compound & case & theory & remark & result \\
\hline
CN(ads) → C(ads) + N(ads) over Al-terminated RuAl (100) & - & harmonic transition-state theory on RPBE//rev-vdW-DF2 & - & log10 of the forward rate constant in s⁻¹ (200 °C) -15.8; log10 of the forward rate constant in s⁻¹ (300 °C) -11.1; log10 of the forward rate constant in s⁻¹ (400 °C) -7.8; log10 of the backward rate constant in s⁻¹ (300 °C, per site at unit coverages) -1.0 \\
Mo(110) with one threefold-site O atom per two top-layer Mo atoms (2×1 periodicity) & O atom (bonded to C, and to 2 Mo of the surface; O-C 1.29 Å, O-surface Mo 2.20 to 2.21 Å) of intact adsorbed Mo(CO)6, adsorbed at a surface density of 0.89 × 10¹⁴ per cm² & r2SCAN on r2SCAN+rVV10 geometries & at best metastable, as a reacted form is lower & Bader charge of O (ground state) -1.17 e; Bader charge of O (with the core hole, counting its charge) -0.78 e; adsorbate's gain of Bader electrons with the core hole (which overstates the charge transfer) 0.86 \\